Calculated properties

Formula; Space group; Case; Method; Remark; Result
LiHg₂PS₄; Pmn2₁; -; r²SCAN; -; "distance between the nearest phosphorus and sulfur atoms 2.00 Å; distance between the nearest mercury and sulfur atoms 2.56 Å; distance between the nearest lithium and sulfur atoms 2.70 Å"
RhSiTe; P21/c; (001) surface, ending in Te over Si; r²SCAN; -; surface energy per unit area 0.98 J m⁻²
BiInS₃; Pnma; Bi on the In site (BiIn); r²SCAN+rVV10 with HSE06 band edges; further charges may be stable; "number of singly occupied orbitals in the +2 charge state 0.00; number of singly occupied orbitals in the +1 charge state 1; number of singly occupied orbitals in the 0 charge state 0.00"
body-centered cubic molybdenum; -; (1 1 0) face, Mo-terminated, with Mo beneath; r²SCAN; -; shift of the outer Mo atoms toward the vacuum, relative to the slab midplane -0.09 Å
LaCuS2; P21/c; La on Cu's site, in the growth that favours it most; r²SCAN with HSE06 band edges; -; ΔEf(q = +2) with the Fermi energy at the VBM 1.31 eV
forsterite (Mg2SiO4); Pnma; Al on Si's site; HSE; further charges may be stable; "trap level Et − Ev (0/-1) 1.17 eV; trap depth Ec − Et (0/-1) 5.53 eV"
ε-tungsten hemicarbide; -; isolated Pt solute atom; r²SCAN; it replaces W; "dissolution enthalpy under solute-saturated conditions 1.82 eV; ΔV on adding the solute 1.9 Å³ per solute atom"
bixbyite In2O3; Ia-3; Al on In's site next to Mg on In's site; HSE; the host may rearrange around Al_In–Mg_In(+1); binding energy Eb for (Al_In–Mg_In)⁺¹ from Al_In⁺¹ + Mg_In⁰ (positive = bound) 0.19 eV
La₂Rh₅B₄; Fmmm; (0 0 1) face, terminated by a half layer of Rh, with La beneath; r²SCAN; -; direction-averaged surface stress (tensile positive) 4.6 N/m
C; Fd-3m; Be on C's site next to S on C's site; r²SCAN; -; "E_rel (lowest found at r = 2.52 Å, q = 0, zero at the nearest pair) 1.66 eV; E_rel (lowest found at r = 2.95 Å, q = 0, zero at the nearest pair) 2.60 eV; E_rel (lowest found at r = 3.56 Å, q = 0, zero at the nearest pair) 3.13 eV"
Cu₃As₀.₈₇₅Sb₀.₁₂₅Se₄; I4̄2m; configurationally random alloy; r²SCAN; -; "heat of mixing 0.7 meV/atom; interaction parameter Ω 0.050 eV per shared site; ρ_calc 5.66 g/cm³; volume expansion relative to Vegard's rule 0.0 %"
Tl₂HfSe₃; P2₁/m; interstitial H (Hᵢ), growth conditions giving the lowest defect formation energy; r²SCAN+rVV10 with HSE06 band edges; -; "ΔEf(q = +1) with the Fermi energy at the VBM 1.10 eV; ΔEf(q = -1) with the Fermi energy at the VBM 1.96 eV"
Na₄CdU₃N₈; R3̄m; excess electron self-trapped as a small polaron; r²SCAN; -; "energy gain of the trapped state over the delocalized state 0.17 eV; level position below the CBM 0.54 eV; energy cost of the lattice distortion 0.37 eV; barrier height for site-to-site hopping 0.05 eV"
BiSbAs₂; R3m; -; r²SCAN+rVV10; -; "distance between the nearest antimony and arsenic atoms 2.72 Å; distance between the nearest bismuth and arsenic atoms 2.78 Å"
V₃IBr₇; Cm; -; r²SCAN+U+rVV10; -; E_form -1.02 eV atom⁻¹
Ca₅Al₂Si₃O₁₄; C2/c; (1 0 1̄) face, Si-terminated, with CaO beneath; r²SCAN; -; shift of the outer Si atoms toward the vacuum, relative to the slab midplane -0.90 Å